Simulation summary

## PtNiSi2 in Pmn21
DFT-r2SCAN results
electronic DOS in a window of about ±0.2 eV centered on the Fermi energy: 0.263 states/eV per atom